formula; symmetry; system; functional; energy of formation [eV]
Sr3CuSn3; P-1, No. 2; neutral hydrogen interstitial, 28-atom cell, from the pure elements; PBEsol; -0.1